According to BLYP+SOC, Ta2WFe (P4/mmm) (spins alternating (100) planes) (remark: doubtful: it includes the strain energy of another functional's geometry) has a ΔE relative to the FM-initialized calculation of 37.38 meV per Fe atom.
Experimentally, unstrained S (orthorhombic, Fddd) has a band gap of 2.6 eV. According to HSE06+D3, monoclinic S (C2/c, monoclinic) ((100) in-plane biaxial strain of +1.5%) has a calculated E_gap of 3.23 eV.
At the LDA level, CrCo2Ni9 (P4/mmm) shows a magnetic moment per atom of 0.69 μB per atom.
According to MS-PBEl, orthorhombic RbAg3I6 (rubidium silver iodide) (Cmmm, orthorhombic) (at a pressure of 6 GPa) has a density of electronic states g(E) within roughly 0.2 eV on either side of the Fermi level of 0.440 states/eV per atom.
According to r²SCAN, tetragonal CuFeSb (copper iron antimonide) (P4/nmm, tetragonal) has an E_form of 0.05 eV/atom.
According to GGA-PBEsol, Rh5Co (P4/mmm) (-2% uniaxial strain along [001]) has a lattice parameter along the a axis of 2.678 angstrom, a c-axis lattice parameter of 10.84 angstrom, a volumetric mass density of 12.25 g cm⁻³, a mean nearest-neighbour (NN) spacing of 2.595 angstrom, a shortest Co nearest-neighbour distance of 2.536 angstrom and a d_max from Co to its first coordination shell of 2.678 angstrom.
According to RPA@r2SCAN, MoCo2Ni (I4/mmm) (remark: doubtful: it includes the strain energy of another functional's geometry) has an E_form of 0.07 eV/atom.
At the HSE06 level, triclinic AuCsO8S2 (P-1, triclinic) shows a calculated E_gap of 3.57 eV.
According to r²SCAN, tetragonal SrCdTi2N4 (strontium cadmium titanium nitride) (P4mm, tetragonal) has a directional harmonic mean hole mass ⟨1/mh*⟩⁻¹ of 0.506 m0.
At the GGA-PBEsol level, MgMnSi (P4/nmm) shows a density of electronic states g(E) within roughly 0.2 eV on either side of the Fermi level of 0.520 states/eV per atom, an electron spin polarization in an energy window around EF of -7.60 %, a shear modulus (VRH average) of 56.79 GPa, an E_VRH of 143.8 GPa, a C11 of 163.7 GPa and a C12 of 91.82 GPa.
According to TM, CoAgInBi (Pmn21) (-1.5% uniaxial strain along [100]) has a density of electronic states g(E) within roughly 0.2 eV on either side of the Fermi level of 0.600 states/eV per atom.
According to TASK, monoclinic C6H2Cl2O4 (P21/c, monoclinic) (at a pressure of 6 GPa) has a CBM effective mass of 2.53 m0.
According to GGA-PBEsol, orthorhombic CN3V2Zr2 (Cmmm, orthorhombic) has an E_form of -1.28 eV/atom.
According to GGA-PBEsol, triclinic Sr6FeCoC8 (strontium iron cobalt carbide) (P-1, triclinic) (lattice fixed to that of Ba6FeCoC8) has a density of electronic states g(E) within roughly 0.4 eV on either side of the Fermi level of 0.473 states/eV per atom, an electron spin polarization in an energy window around EF of -29.14 % and a maximum local spin moment of 1.195 Bohr magnetons.
At the rev-vdW-DF2 level, trigonal CaAl2SnO6 (calcium aluminum tin oxide) (P-3m1, trigonal) shows an E_form of -2.64 eV/atom.
At the PET-OMat-S (machine-learned potential) level, orthorhombic CaPb2Te3 (calcium lead telluride) (Immm, orthorhombic) ([010] axis strained uniaxially by -1%) shows a strain energy of 1.040 meV atom⁻¹ and a uniaxial stress (tension positive) of -0.987 GPa.
At the mTASK level, CS2 (Cmce) (remark: doubtful) shows a CBM effective mass of 2.41 m0.
At the ωB97X level, monoclinic B3N4Sb (Cm, monoclinic) shows a calculated Eg^dir of 5.000 eV.
According to HSE06, hexagonal ordered Mo0.5W0.5N2 (P-6m2, hexagonal) ((11-20) in-plane biaxial strain of +2%) has a lattice parameter along the a axis of 2.928 angstrom, a c-axis lattice parameter of 15.76 angstrom, a volumetric mass density of 9.686 g cm⁻³, a mean nearest-neighbour (NN) spacing of 1.642 angstrom, a shortest W nearest-neighbour distance of 2.090 angstrom and a d_max from W to its first coordination shell of 2.120 angstrom.
At the PET-OMat-S (machine-learned potential) level, monoclinic In6N2P3Sb (Pm, monoclinic) ((010) in-plane biaxial strain of +0.5%) shows a strain energy of 0.470 meV atom⁻¹ and an average in-plane stress (σxx + σyy)/2 (tensile > 0) of 0.616 GPa.
At the MS1 level, rhombohedral Sc2YSe (scandium yttrium selenide) (R3m, rhombohedral) shows a density of electronic states g(E) within roughly 0.2 eV on either side of the Fermi level of 0.860 states/eV per atom and an average electron speed at the Fermi level of 1.982 10⁵ m/s.
According to DD-RSH-CAM, post-aragonite CCaO3 (at a pressure of 8 GPa) has a calculated Eg^dir of 8.768 eV.
At the MACE-MPA-0 (machine-learned potential) level, Pb4Se3Te (Pmmm) shows a relative energy vs. Imm2 ordering of -3.680 meV atom⁻¹.
At the WC level, hexagonal Re-Pt compound RePt3 (P63/mmc, hexagonal) (remark: doubtful) shows a density of electronic states g(E) within roughly 0.2 eV on either side of the Fermi level of 0.925 states/eV per atom.